Simulation summary

When GaAlN2 (Cm, #8) (Cm configuration, 44% heteroatomic pairs) is calculated with DFT (PBEsol), the density is 4.745 g/cm³, the mean distance to the nearest neighbour is 1.908 Å, the lattice constant a is 11.55 Å, the lattice constant b is 3.147 Å, the lattice constant c is 7.457 Å and the β of the conventional cell is 105.0 °.
We ran DFT (PBEsol) on cubic perovskite cesium calcium fluoride (Pm-3m, #221) ((001) in-plane biaxial strain of -1%) and found that its density is 4.293 g/cm³, its mean distance to the nearest neighbour is 2.412 Å, its shortest distance from Ca to its first shell of neighbours is 2.221 Å, its longest distance from Ca to its first shell of neighbours is 2.255 Å and its strain normal to the (001) plane is 0.512 %.